First-principles data

| crystal | symmetry | method | computed band gap [eV] |
|---|---|---|---|
| ScB4N5 | I-4m2 | MS-PBEl | 0.0 |